r2SCAN run on Mn2Co3NiGe2 [I-42d] finished: mass density = 8.66 g/cc, ΔE vs. competing phases = -19 meV atom⁻¹, cohesive energy = 4.43 eV/atom, density of states at the Fermi level = 0.20 per eV per atom
r2SCANh run on TiAuGa [#216] finished: net magnetization = 0.00 Bohr magnetons per atom
HSE06 run on HoHO [F-43m] (remark: 4f levels left out) finished: computed minimum direct band gap = 5.55 eV
a learned potential, on a structure that the potential relaxed and DFT didn't run on MnTiCl₅ [#12] finished: MLIP-relaxed volume (no DFT relaxation) = 23.89 Å³ per atom, energy of formation ΔEf from a machine-learned interatomic potential at the geometry optimized with that potential rather than DFT = -1.745 eV/atom, machine-learned force field energy above the hull of competing phases (MLFF-optimised geometry, not optimised by DFT) = 47 meV atom⁻¹
HSE06+D3 run on CuZrIO₆ [#149] finished: net magnetization = 0.00 Bohr magnetons per atom
r2SCAN run on HoMgCu4 [F-43m] finished: mass density = 8.11 g/cc, ΔE vs. competing phases = -43 meV atom⁻¹, density of states at the Fermi level = 0.40 per eV per atom
r2SCAN+rVV10 run on BaIBr [Pnma] finished: net magnetization = 0.00 Bohr magnetons per atom
r2SCAN run on CaCo2Si2 [I4/mmm] finished: mean atomic volume = 14.8 Å³ per atom